Calculated properties

r2SCAN+U gives La2NiInO6 in No. 26 a density of 7.05 g/cm³, an energy above competing phases of 30 meV/atom and a states at Fermi level of 0.06 per eV per atom.
r2SCAN meta-GGA predicts that Mn2NiAu in I4/mmm has a density of 10.57 g/cm³, an energy above competing phases of 99 meV/atom, a cohesive energy of 3.85 eV/atom and a states at Fermi level of 0.30 per eV per atom.
r2SCAN meta-GGA gives BaSnMoO6 in No. 2 a density of 5.52 g/cm³, an energy above competing phases of 65 meV/atom and a cohesive energy of 5.51 eV/atom.
r2SCAN+rVV10 gives MgBeSe2 in Pmn21 a density of 4.24 g/cm³, an energy above competing phases of 27 meV/atom and a cohesive energy of 3.96 eV/atom.
r2SCAN+rVV10 predicts that ZnSnO in No. 1 has a density of 5.54 g/cm³, an energy above competing phases of 195 meV/atom, a cohesive energy of 3.58 eV/atom and a states at Fermi level of 0.02 per eV per atom.
r2SCAN meta-GGA predicts that Zr2Ta3W in No. 166 has a density of 12.73 g/cm³, an energy above competing phases of 46 meV/atom, a cohesive energy of 7.20 eV/atom and a states at Fermi level of 1.48 per eV per atom.
r2SCAN meta-GGA predicts that ZrOsSi in No. 189 has a density of 10.76 g/cm³, an energy above competing phases of 14 meV/atom, a cohesive energy of 7.06 eV/atom and a states at Fermi level of 0.44 per eV per atom.
r2SCAN meta-GGA gives Ba3Cu2Ga in P-3m1 a density of 4.48 g/cm³, an energy above competing phases of 11 meV/atom, a cohesive energy of 2.97 eV/atom and a states at Fermi level of 0.68 per eV per atom.
r2SCAN+U predicts that YCoB2O6 in No. 15 has a density of 5.12 g/cm³ and an energy above competing phases of 61 meV/atom.
r2SCAN meta-GGA predicts that bismuth oxide (Bi2O3) in No. 152 has a density of 7.98 g/cm³, an energy above competing phases of 109 meV/atom and a cohesive energy of 3.79 eV/atom. In experiments on Bi2O3 (P21/c), the cohesive energy is 1735.6 kJ/mol (298.15 K, enthalpy of atomisation at 298 K). In experiments on Bi2O3 (monoclinic, P21/c), the density is 9200 kg/m³.
r2SCAN meta-GGA gives Tc5RuSb in P21/m a density of 10.31 g/cm³, an energy above competing phases of 73 meV/atom, a cohesive energy of 5.74 eV/atom and a states at Fermi level of 0.82 per eV per atom.
r2SCAN+rVV10 predicts that NaCdBi in P4/nmm has a density of 6.72 g/cm³, an energy above competing phases of 12 meV/atom, a cohesive energy of 1.99 eV/atom and a states at Fermi level of 0.00 per eV per atom.
r2SCAN meta-GGA gives Cr2NiIn in No. 99 a density of 7.85 g/cm³, an energy above competing phases of 181 meV/atom, a cohesive energy of 3.44 eV/atom and a states at Fermi level of 0.53 per eV per atom.
r2SCAN meta-GGA predicts that antifluorite lithium sulfide in No. 225 has a density of 1.66 g/cm³, an energy above competing phases of -789 meV/atom and a cohesive energy of 3.55 eV/atom. When it is measured, the density is 1.66 g/cm³ (given as specific gravity) and the cohesive energy is 250.8 kcal/mol (antifluorite).
r2SCAN meta-GGA predicts that Mn2Ga6P in No. 35 has a density of 5.91 g/cm³, an energy above competing phases of 54 meV/atom, a cohesive energy of 3.18 eV/atom and a states at Fermi level of 0.25 per eV per atom.
r2SCAN meta-GGA gives magnesium metaborate (MgB2O4) in No. 56 a density of 2.88 g/cm³, an energy above competing phases of 17 meV/atom and a cohesive energy of 6.38 eV/atom.
r2SCAN meta-GGA predicts that Ta2O2N in No. 11 (no spin) has a density of 10.89 g/cm³, a cohesive energy of 7.11 eV/atom and a states at Fermi level of 0.258 per eV per atom.
r2SCAN meta-GGA predicts that Ba2InF7 in P4/mbm has a density of 4.57 g/cm³, an energy above competing phases of 124 meV/atom and a cohesive energy of 4.83 eV/atom.
r2SCAN meta-GGA predicts that CsCl-type HfCo has a density of 12.39 g/cm³, a cohesive energy of 5.96 eV/atom and a states at Fermi level of 0.378 per eV per atom.
r2SCAN meta-GGA predicts that Sc29Ta8Ag43 in No. 121 has a density of 8.03 g/cm³, an energy above competing phases of 73 meV/atom, a cohesive energy of 3.98 eV/atom and a states at Fermi level of 0.69 per eV per atom.
r2SCAN+rVV10 predicts that ordered Hg0.5Zn0.5As2 in No. 22 has a density of 6.76 g/cm³, an energy above competing phases of 60 meV/atom and a cohesive energy of 2.49 eV/atom.
r2SCAN+rVV10 predicts that Bi2ZrO5 in No. 77 has a density of 8.08 g/cm³, an energy above competing phases of 35 meV/atom and a cohesive energy of 5.40 eV/atom.
r2SCAN+U+rVV10 gives Bi2CoSnO6 in No. 14 a density of 9.03 g/cm³ and an energy above competing phases of 38 meV/atom.
r2SCAN meta-GGA gives Mn3Zn in P4/mmm a density of 6.59 g/cm³, an energy above competing phases of 5 meV/atom, a cohesive energy of 2.85 eV/atom and a states at Fermi level of 0.55 per eV per atom.